Task: estimate the LAK result for Pb₃GeSi₆ in #160.
Answer: density of states within about 0.2 eV of the Fermi energy 0.088 states/eV per atom

Q: What does LDA give for Hf3S2SeTe3 in R3 (-3% biaxial strain in the (0001) plane)?
A: The density of states within about 0.2 eV of the Fermi energy is 0.303 states/eV per atom.

Q: What does r2SCAN give for Sc₃CoAl₃Ge₂ in #189 (biaxially strained by +1% in the (10-10) plane)?
A: The density of states within about 0.2 eV of the Fermi energy is 0.298 states/eV per atom, the strain-induced change in total energy is 2.533 meV atom⁻¹ and the ⟨σ∥⟩ (tension positive) is 2.345 GPa.

Q: What does PBEsol give for SrAuZnGa in R3m?
A: The density of states within about 0.2 eV of the Fermi energy is 0.605 states/eV per atom, the average vF is 4.887 10⁵ m/s, the Voigt–Reuss–Hill shear modulus is 23.19 GPa, the E_Hill is 60.95 GPa, the C11 is 115.5 GPa and the C12 is 57.95 GPa.

Task: estimate the HSE06 result for SrMn₂Bi₂ in #164 (keeping the CaMn₂Bi₂ lattice).
Answer: density of states within about 0.2 eV of the Fermi energy 0.051 states/eV per atom, electron spin polarization in an energy window around EF -42.32 % and largest local spin magnetic moment μ_spin 4.712 μB

Q: What does optB88-vdW give for VAu₄ in #139 (biaxially strained by -3% in the (001) plane)?
A: The density of states within about 0.2 eV of the Fermi energy is 0.601 states/eV per atom.

Q: What does r2SCAN give for CrB-type YSi in Cmcm?
A: The density of states within about 0.2 eV of the Fermi energy is 0.480 states/eV per atom and the average vF is 4.745 10⁵ m/s.

Experiment gives CoSi2 (Fm-3m) a plasma energy of 5.8 eV (optical).
Task: estimate the r2SCAN result for fluorite-type CoSi₂ in #225.
Answer: density of states within about 0.2 eV of the Fermi energy 0.325 states/eV per atom, average vF 7.856 10⁵ m/s, polarization-averaged intraband plasma energy 6.537 eV and product of resistivity and electron mean free path, averaged over directions 9.377 10⁻¹⁶ Ω m²

Task: estimate the MS2 result for Co₃PtSi₄ in #146 (keeping the Co₃NiSi₄ lattice).
Answer: density of states within about 0.2 eV of the Fermi energy 0.404 states/eV per atom

Q: What does optB88-vdW give for HfZr3In2 in P-3m1?
A: The density of states within about 0.2 eV of the Fermi energy is 1.097 states/eV per atom.

Task: estimate the r2SCAN result for HfZrVN₂ in #160 (keeping the HfZrNbN₂ lattice).
Answer: density of states within about 0.2 eV of the Fermi energy 0.506 states/eV per atom, polarization-averaged intraband plasma energy 4.060 eV, Drude ħω_p (ab-plane component) 3.362 eV, unscreened plasma frequency along c 5.182 eV, product of resistivity and electron mean free path, averaged over directions 13.55 10⁻¹⁶ Ω m² and product of resistivity and electron mean free path in the ab plane 18.06 10⁻¹⁶ Ω m²

Task: estimate the LDA result for VRh in Cmmm (+0.8% uniaxial strain along [001]).
Answer: density of states within about 0.2 eV of the Fermi energy 0.813 states/eV per atom, average vF 2.761 10⁵ m/s, strain-induced change in total energy 0.766 meV atom⁻¹ and uniaxial stress (+ tensile, − compressive) 2.756 GPa

Task: estimate the rMGGAC result for Hf2ZrNi in P4/mmm (remark: doubtful: the run may have ended in a false, metastable or unconverged electronic or spin state).
Answer: density of states within about 0.2 eV of the Fermi energy 0.972 states/eV per atom and average vF 3.053 10⁵ m/s

Task: estimate the LDA (VWN) result for Co₂PtNi in #139 (-3% equibiaxial strain in (100), other strain components zero).
Answer: density of states within about 0.2 eV of the Fermi energy 1.128 states/eV per atom, average vF 2.995 10⁵ m/s, electron spin polarization in an energy window around EF -62.50 % and largest local spin magnetic moment μ_spin 1.675 μB

Q: What does r2SCAN give for TiVCu₂Ge₄ in #99?
A: The density of states within about 0.2 eV of the Fermi energy is 0.277 states/eV per atom.

Task: estimate the r2SCAN result for V₂MoCr in #216 (+3% equibiaxial strain in (001), other strain components zero).
Answer: density of states within about 0.2 eV of the Fermi energy 0.978 states/eV per atom, average vF 4.451 10⁵ m/s, strain-induced change in total energy 36.65 meV atom⁻¹ and ⟨σ∥⟩ (tension positive) 13.83 GPa